DFT results

LAK gives a V_O in a stack of (001) m-HfO2 between (111) TiN electrodes (2.1 Å from the electrode's outer plane at interface 1, at a site bonded to 2 Hf + 1 Ti, 6.3×10¹³ per cm²) (remark: one site in one model; not checked against measurements) a formation energy with EF at the electrode Fermi level, relative to O2 molecules of 5.78 eV, an energy to scavenge this O into the electrode by exchange with an inner N, which moves towards or into the interface (ΔE < 0 favourable) of 5.90 eV, an energy to transfer this site's O onto an already vacant N site of the electrode (negative if energetically favourable) of 1.08 eV and a ΔE_seg of O from this site to the nearer interface (negative = favourable) of 0.62 eV.